{"compound": "Mn2Cu3Ga", "space_group": "R-3m", "system": "(11-23) surface", "method": "r2SCAN meta-GGA", "work function [eV]": 4.43}